According to r2SCAN+rVV10, Co at the Ge position in chalcopyrite zinc germanium diphosphide (on 1 of 8 sublattice sites) has a theoretical widest gap near the Fermi level of 0.301 eV and a theoretical gap between filled and empty levels of 0.000 eV. Measurements on undoped ZnGeP2 (chalcopyrite, I-42d) find a band gap of 2.2 eV (0 K, direct). According to HSE06 hybrid DFT, Cs at the K position in K2Pb2Ge2O7 (P-3, trigonal) (on 1 of 6 sublattice sites) has a theoretical widest gap near the Fermi level of 4.271 eV and a theoretical gap between filled and empty levels of 4.271 eV. At the MS1 level, Ge at the Al position (site 5 of 6) in Al3N2P (Cm, monoclinic) (on 1 of 36 sublattice sites) shows a theoretical widest gap near the Fermi level of 0.461 eV and a theoretical gap between filled and empty levels of 0.000 eV. According to B3LYP, Ir substituting for Ge (site 1 of 2) in GeS2 (Fdd2) (8.33% Ir) has a theoretical widest gap near the Fermi level of 1.829 eV, a theoretical gap between filled and empty levels of 1.829 eV, a net spin moment of the cell of 1 μB and a largest spin moment on one atom of 0.448 μB. Measurements on undoped GeS2 (phase not stated) find a band gap of 3.4 eV.